Within rSCAN, intermetallic Ag2CuAl3 (P-3m1, No. 164) is found to have a density of states N(E) averaged over approximately EF ± 0.2 eV of 0.351 states/eV per atom. Pt2Cu (C2/c) was studied in GGA-PBEsol, where its density of states N(E) averaged over approximately EF ± 0.2 eV equals 1.131 states/eV per atom, its orientationally averaged unscreened plasma frequency equals 4.610 eV and its direction-averaged resistivity scaling figure of merit (ρ0λ) equals 8.369 10⁻¹⁶ Ω m². Within r²SCAN, intermetallic V2Mn3Al (Cmmm, No. 65) (-0.8% uniaxial strain along [100]) (remark: doubtful) is found to have a density of states N(E) averaged over approximately EF ± 0.2 eV of 0.339 states/eV per atom, a spin polarisation in the vicinity of the Fermi level of 61.48 %, a max. atomic spin moment ms of 3.119 Bohr magnetons, a strain energy Es of 0.633 meV atom⁻¹ and a tension-positive uniaxial stress of -1.767 GPa. Within HSE, PdSnSb (palladium tin antimonide) (F-43m, No. 216) is found to have a density of states N(E) averaged over approximately EF ± 0.2 eV of 0.485 states/eV per atom and a Fermi velocity averaged over the Fermi surface of 8.861 10⁵ m/s. intermetallic YCu4Ga (Cmmm, No. 65) was studied in r²SCAN, where its density of states N(E) averaged over approximately EF ± 0.2 eV equals 0.444 states/eV per atom, its orientationally averaged unscreened plasma frequency equals 6.198 eV and its direction-averaged resistivity scaling figure of merit (ρ0λ) equals 9.421 10⁻¹⁶ Ω m². Within GGA-PBEsol, intermetallic NiPtCu8 (P4/m, No. 83) (remark: doubtful) is found to have a density of states N(E) averaged over approximately EF ± 0.2 eV of 0.455 states/eV per atom. PbSiGe6 (I-4, No. 82) (+2% biaxial strain in the (001) plane) was studied in r²SCAN, where its density of states N(E) averaged over approximately EF ± 0.2 eV equals 0.016 states/eV per atom, its strain energy Es equals 6.957 meV atom⁻¹ and its avg. in-plane stress (+ = tension) equals 2.213 GPa. Within GGA-PBEsol, Sb2B3P4As (R3m, No. 160) is found to have a density of states N(E) averaged over approximately EF ± 0.2 eV of 0.260 states/eV per atom. intermetallic MoNiAl2 (P4mm, No. 99) was studied in r²SCAN, where its density of states N(E) averaged over approximately EF ± 0.2 eV equals 0.503 states/eV per atom, its Fermi velocity averaged over the Fermi surface equals 4.313 10⁵ m/s, its orientationally averaged unscreened plasma frequency equals 4.581 eV, its Drude ħω_p (ab-plane component) equals 4.919 eV, its Drude plasma energy ħω_p along the c axis equals 3.816 eV and its direction-averaged resistivity scaling figure of merit (ρ0λ) equals 11.78 10⁻¹⁶ Ω m². Within BEEF-vdW, NdInOSe2 (P4/nmm, No. 129) (at 4.5 GPa) is found to have a density of states N(E) averaged over approximately EF ± 0.2 eV of 0.930 states/eV per atom, a spin polarisation in the vicinity of the Fermi level of 95.18 % and a max. atomic spin moment ms of 2.896 Bohr magnetons. Within SOGGA, SrLaSi2 (strontium lanthanum silicide) (Pmc21, No. 26) is found to have a density of states N(E) averaged over approximately EF ± 0.2 eV of 0.787 states/eV per atom. VRh (Cmmm) (+1.5% biaxial strain in the (100) plane) was studied in MS2, where its density of states N(E) averaged over approximately EF ± 0.2 eV equals 0.508 states/eV per atom and its Fermi velocity averaged over the Fermi surface equals 3.232 10⁵ m/s. Within r²SCAN, Ge3S2Se4 (P-3m1) is found to have a density of states N(E) averaged over approximately EF ± 0.2 eV of 0.131 states/eV per atom. Within vdW-DF3-opt1, Ni3Sn (P63/mmc) (-0.8% biaxial strain in the (0001) plane) is found to have a density of states N(E) averaged over approximately EF ± 0.2 eV of 0.570 states/eV per atom, a strain energy Es of 1.863 meV atom⁻¹ and an avg. in-plane stress (+ = tension) of -2.765 GPa. Within HSE, intermetallic NiAu4Cu2 (I4/mmm, No. 139) is found to have a density of states N(E) averaged over approximately EF ± 0.2 eV of 0.256 states/eV per atom. L21 TiCu2Al (+2% biaxial strain in the (110) plane, other dimensions held) was studied in GGA-PBEsol, where its density of states N(E) averaged over approximately EF ± 0.2 eV equals 0.441 states/eV per atom, its Fermi velocity averaged over the Fermi surface equals 4.808 10⁵ m/s, its strain energy Es equals 11.08 meV atom⁻¹ and its avg. in-plane stress (+ = tension) equals 6.385 GPa.